First-principles data

Compound, Case, Functional, Remark, Result
gas-phase reaction Si(OMe)3(SMe) → Si(OMe)3 + SMe, -, a collision-limit estimate on CCSD(T)//PBE0-D3(BJ), not checked against measurements, log10 of an upper bound on the high-pressure rate constant in s⁻¹ (200 °C) -24.1; log10 of an upper bound on the high-pressure rate constant in s⁻¹ (300 °C) -16.6; log10 of an upper bound on the high-pressure rate constant in s⁻¹ (400 °C) -11.3
the gas-phase dissociation TaCl2(OH) → TaCl(OH) + Cl, -, PBE0-D3(BJ)//ωB97X-D3(BJ), not checked against measurements; a ground state's spin is unsure, bond dissociation energy at 0 K 4.82 eV
one Na atom on free-standing monolayer h-BN with a single B vacancy whose 3 rim atoms are replaced by O, at its adsorption site, r²SCAN+rVV10, -, Bader charge of Na 0.24 e; Hirshfeld moment of Na 0.66 μB; net spin moment 1 μB; shortest Na-O distance 2.44 Å
amorphous InGaZnO₄ (a-InGaZnO₄), "In atom (neighbours O at 2.06, 2.10, 2.10, 2.18 and 2.21 Å; nearest metal In at 3.17 Å; 4.57 Å from the defect) at an O vacancy (charge +1; the missing O was bonded to 2 In and 1 Ga; nearest metals In at 1.9 Å, In at 2.0 Å, Ga at 2.6 Å, Ga at 2.7 Å and In at 3.5 Å)", r2SCAN, a learned potential made the glass, net s spin on the atom (in its PAW sphere) 0.001 electrons; net p spin on the atom (in its PAW sphere) 0.000 electrons; net d spin on the atom (in its PAW sphere) 0.000 electrons
amorphous In-Ga-Zn oxide (In:Ga:Zn = 3:1:2), "In atom (bonded to 5 O at 2.09 to 2.25 Å), defect-free, quenched sample 5", r²SCAN with semicore states, "such values missed their lab check, which had only other elements; a learned potential made the glass", quadrupole coupling C_Q of ¹¹⁵In 196 MHz
product-side complex along the gas-phase abstraction path from WOCl₄ + SiH₃ to WOCl₃ + SiH₃Cl, doublet state, ωB97X-D3(BJ), -, W-Cl distance (bond that the reaction breaks) 2.61 Å; W-Cl Mayer bond order (bond that the reaction breaks) 0.35; Si-Cl distance (bond that the reaction forms) 2.12 Å; Si-Cl Mayer bond order (bond that the reaction forms) 0.92
reaction NH* + O* → OH* + N* on N/Ti-terminated TiN(100), -, rev-vdW-DF2, not checked against measurements, reaction energy (each species adsorbed separately) 0.90 eV
the aqueous equilibrium [Hg(H2O)6]²⁺ + C2O4²⁻ ⇌ [Hg(C2O4)(H2O)3] + 3 H2O, "ligand, in any protonation state: oxalate", r²SCAN-D4/SMD//B3LYP-D4 with no outer waters, the same calculation in ωB97M-V/SMD missed its lab check; the method's mean absolute error on like measurements is 8.8 log units, log10 of the binding constant at 25 °C 14.9
hafnon (HfSiO₄), "silicon–oxygen divacancy (V_{Si}–V_{O}), charge -3, spin 1/2, about Cs symmetry, nucleus: O with 1 Si at 1.62 Å and 2 Hf at 2.14 to 2.24 Å, 2.14 Å from the atom with the most spin", HSE06, "the sign means little, as η is near 1", quadrupole coupling eQVzz/h of ¹⁷O -2.87 MHz; field-gradient asymmetry η 0.90
vacant O site near the boundary between non-crystalline HfO₂ and non-crystalline Al₂O₃, "0.1 Å into the amorphous Al2O3 from interface 1, total charge 0, reaction: the O vacancy + H2 → 2 H on its cations", r2SCAN, "one path at one site in one model; more than one step, with one saddle converged; a lower spin state wasn't relaxed; not checked against measurements", forward barrier 0.91 eV; reverse barrier 2.10 eV
"In-Ga-Zn oxide (amorphous, 3:1:1 metal atomic ratio)", "Ga atom (bonded to 5 O at 1.92 to 2.06 Å), undefected host, quenched structure no. 2", r2SCAN, such values missed their lab check; a learned potential made the glass, quadrupole coupling C_Q of ⁷¹Ga 9.6 MHz; field-gradient asymmetry η 0.59
the gas-phase dissociation CoO(OH) → Co(OH) + O, -, PBE0-D3(BJ)//ωB97X-D3(BJ), not checked against measurements, bond dissociation energy at 0 K 4.37 eV